crystal; space group; functional; overall uniaxial spin fraction at the conduction band minimum in r²SCAN [%]; r2SCAN VBM valley splitting [meV]
Cu16Cd7PdSi8Te8S24; Cm; r²SCAN with spin-orbit coupling; 75; 0.000